We ran SevenNet-0 (machine-learned potential) on InPb2NbO6 [P4/mmm] and found that its atomic volume is 14.4 Å3/atom.
We ran MACE-MPA-0 (machine-learned potential) on rhombohedral CuAlSn2O6 [R3, #146] and found that its single-crystal elastic constant C44 is 54.47 GPa, its Poisson's ratio (Voigt–Reuss–Hill average) is 0.327, its polycrystalline longitudinal sound velocity is 6.362 km/s, its polycrystalline transverse sound velocity is 3.226 km/s and its θ_D from the mean sound velocity is 479.6 K.
We ran PBEsol on orthorhombic SnTeO4 [Cmmm, #65] and found that its heat of formation is -1.31 eV/atom.
We ran PBE on orthorhombic Li2BiNbO6 [Amm2, #38] (uniaxially strained by -3% along [010]) and found that its maximum distance from Nb to its first-shell neighbors is 2.003 Å and its mean transverse normal strain is 1.012 %.
When monoclinic PdNiGe2 [P2_1/c, #14] is calculated with SevenNet-0 (machine-learned potential) (remark: without LO-TO splitting), the highest optical phonon frequency at Γ is 226 cm^-1.
When hcp palladium is calculated with SevenNet-0 (machine-learned potential) (remark: without LO-TO splitting), the highest optical phonon frequency at Γ is 167 cm^-1.
When tetragonal RbCdClI2 [P4/mmm, #123] (at 4 GPa) is calculated with PBE, the atomic volume is 33.7 Å3/atom.
We ran LDA on a nanosheet of tantalum disulphide (biaxially strained in plane by +1%) and found that its electronic DOS in a window of about ±0.2 eV centered on the Fermi energy is 0.784 states/eV per atom.